First-principles data

r2SCAN meta-GGA run on amorphous In-Ga-Zn-O (In:Ga:Zn = 1:2:1), O atom (bonded to 3 Ga; 3.41 Å from the defect) at interstitial H (charge +1; as a hydroxyl; nearest metals Zn at 2.4 Å, In at 2.6 Å, In at 2.6 Å, Ga at 2.9 Å and Ga at 3.0 Å) (remark: such values missed their lab check; a learned potential made the glass) finished: ¹⁷O C_Q = 5.51 MHz, electric-field-gradient (EFG) asymmetry η = 0.48
r2SCAN + a Boltzmann size-effect model run on β-molybdenum monoboride (Cmcm), single-crystalline, (110) top surface, in-plane current with I ⟂ [001], specularity parameter p = 0 at all surfaces (remark: not checked against measurements; its bulk resistivity comes from a calculation that missed its lab check) finished: resistivity of a 5 nm wide square wire at 295 K = 30.8 micro-ohm cm, resistivity of a 10 nm wide square wire at 295 K = 21.6 micro-ohm cm, resistivity of a 20 nm wide square wire at 295 K = 17.0 micro-ohm cm
HSE06 hybrid DFT run on zinc-blende Si₀.₅Ge₀.₅, vacancy on the germanium sublattice, an ordered alloy, charge -3, spin 1/2, about C2v symmetry, nucleus: Si with 4 Ge at 2.40 to 2.43 Å, 4.32 Å from the atom with the most spin, mean of 4 alike (remark: a lower, rearranged state exists; the state is in doubt; the isotropic part lacks core polarization) finished: ²⁹Si A-tensor principal component of least magnitude = -11.9 MHz, ²⁹Si principal hyperfine coupling constant (intermediate in magnitude) = -12.2 MHz, largest-magnitude principal value of the ²⁹Si hyperfine tensor = -18.6 MHz
PBE0-D3(BJ)//ωB97X-D3(BJ) run on gas-phase dissociation SiMe2(nPr) → SiMe(nPr) + CH3 (remark: not checked against measurements) finished: BDE(0 K) = 2.81 eV
r2SCAN meta-GGA run on amorphous In-Ga-Zn-O (In:Ga:Zn = 1:1:2), O atom (bonded to 1 In, 1 Ga and 2 Zn; 3.73 Å from the defect) at interstitial H (charge +1; as a hydroxyl; nearest metals Zn at 2.3 Å, In at 2.5 Å, Zn at 2.6 Å, In at 2.7 Å and Zn at 3.2 Å) (remark: not checked against measurements; a learned potential made the glass; without the cell's charged background, about 0.2 eV higher per unit of positive charge; with the core hole its sign may differ) finished: O 1s BE shift (initial state only) vs. mean O BE of the defect-free film = 0.68 eV, initial-state O 1s core-level shift (CLS) from the same atom's binding energy in the pristine structure = 0.01 eV
ωB97M-V//ωB97X-D3(BJ) run on electron-impact production of F⁺ from gaseous LaF with neutral La and 2 free electrons in the final state (remark: not checked against measurements; includes a large, rough spin-orbit shift; spin-contaminated; an atom's spin-orbit lowering may be too small) finished: minimum energy thermochemically required for the reaction at 0 K = 24.09 eV
CCSD(T)//ωB97X-D3(BJ) run on dissociative electron ionisation of an isolated SO₂(OH) molecule into SO(OH)⁺, atomic oxygen and 2 outgoing electrons (remark: not checked against measurements) finished: minimum energy thermochemically required for the reaction at 0 K = 12.49 eV
r2SCAN-D4//PBE0-D3(BJ) run on gas-phase reaction As(tBu)Cl2 → AsCl2 + tBu finished: bond dissociation enthalpy, ΔH_298 = 212.4 kJ mol⁻¹
r2SCAN-D4//ωB97X-D3(BJ) run on gaseous H3PO3, name: phosphonic acid (remark: this method's mean absolute error is over its lab check's limit) finished: ionization energy without geometry relaxation = 11.18 eV
ωB97M-V/SMD//B3LYP-D4 run on intermediate 1 in the scission of the Si-Ge bond of SiGe (cluster model Si(GeH₃)(OH)₂-GeH₃) by the H₂F₃⁻ anion in an aqueous medium, 3 further explicit waters, etchant at 1 mol/L, associative path; at this point: adduct finished: WBI of the Si–Ge bond to the leaving group = 0.91, intrinsic atomic orbital (IAO) charge on the Si center = 1.17 e, partial charge on the leaving germanium from intrinsic atomic orbital analysis = 0.16 e, WBI of the newly formed Si–F bond = 0.47
r2SCAN on HSE06 geometries run on monoclinic zirconium oxide, oxygen interstitial next to a hydrogen interstitial defect, charge 0, spin 1/2, about C1 symmetry, nucleus: O with 1 H at 0.97 Å and 3 Zr at 2.28 to 2.40 Å, part of the defect, 2.04 Å from the atom with the most spin (remark: this charge is never the stable one; in a test radical the isotropic part was over 25% off the all-electron value) finished: a_iso(¹⁷O) = -83.2 MHz, anisotropic part b of the ¹⁷O hyperfine interaction (A∥ = a_iso + 2b) = -44.0 MHz
HSE06 hybrid DFT run on baddeleyite-type hafnium dioxide, fluorine substitutional on oxygen next to a carbon substitutional on oxygen, charge 0, spin 1/2, on the O site with 4 Hf at a mean 2.20 Å and the O site with 3 Hf at a mean 2.08 Å, about C1 symmetry, nucleus: F with 3 Hf at 2.10 to 2.34 Å, part of the defect, 2.63 Å from the atom with the most spin (remark: this charge is never the stable one) finished: net spin within the atom's Voronoi cell = 0.001 electrons, PAW-sphere p spin population of the atom = 0.001 electrons
r2SCAN+rVV10 run on Ba-doped SrTiO₃ perovskite (4 Ba replacing Sr per 8 f.u.), one quasi-random cell, (001) film at 0% biaxial strain, space group Cc (remark: not checked against measurements; for one orientation of the dopants) finished: CN_eff(Ba) = 11.9, maximum barium offset with respect to its site in the ideal structure = 0.07 Å, avg. bond distance for Ti = 1.955 Å, shortest nearest-neighbour bond length at Ti sites = 1.879 Å, CN_eff(Ti) = 5.6, maximum titanium offset with respect to its site in the ideal structure = 0.15 Å
HSE06 (partly with r2SCAN force constants) + T-matrix and Boltzmann transport run on bixbyite In2O3 (Ia-3), Mo on In's site, C2-symmetric In site, charge +3, no free-carrier scattering, 1e20 defects/cm³ (remark: the same calculation in r2SCAN missed its lab check on dopants that give free carriers; the defect's scattering is probably a little low) finished: mean defect-induced phonon scattering rate at 0.5 THz = 0.092 ns⁻¹, mean defect-induced phonon scattering rate at 1 THz = 1.4 ns⁻¹, mean defect-induced phonon scattering rate at 1.5 THz = 6.7 ns⁻¹, mean defect-induced phonon scattering rate at 2 THz = 24 ns⁻¹, mean defect-induced phonon scattering rate at 3 THz = 130 ns⁻¹, mean defect-induced phonon scattering rate at 4 THz = 130 ns⁻¹
scalar-relativistic LDA run on neutral Cr atom interacting with a neutral La atom in vacuum, vs. E_cm, classical scattering on the repulsive part of V(r), lowest state found (remark: not checked against measurements) finished: momentum-transfer cross section at 100 eV = 4.09 Å², momentum-transfer cross section at 300 eV = 2.66 Å², momentum-transfer cross section at 1000 eV = 1.47 Å², momentum-transfer cross section at 3000 eV = 0.780 Å²
r2SCAN+rVV10 run on Rh_3 on clean α-Al₂O₃(0001), most stable isomer not lying flat on the surface finished: minimum Rh–Rh distance within the cluster = 2.32 Å, d_min(O_surf) = 2.09 Å, q_B(cluster) = -0.18 e, total Hirshfeld spin moment of the cluster = 2.9 μB, E_adh (vs. isolated cluster at its as-adsorbed geometry, positive if bound) = 3.47 eV